DFT results

## barium tin titanium oxide Ba₃SnTi₂O₉ [P4/mmm, #123], -1% biaxial strain in the (100) plane
CHGNet 0.3.0 (machine-learned potential) results
strain energy: 2.536 meV atom⁻¹
mean in-plane stress (negative in compression): -2.906 GPa

## Sb2S3, sheet, +0.8% biaxial strain in its plane
revPBE+D3(BJ) results
strain energy: 0.841 meV atom⁻¹
avg. in-plane σ_2D (tension > 0): 0.482 N/m